DFT results

| Crystal | Space group | Case | Functional | Lattice thermal conductivity along the c axis at room temperature (BTE, HSE06) [W/m·K] |
|---|---|---|---|---|
| CaAl4O7 | C2/c | temperature: 300 | HSE06 hybrid DFT | 11.85 |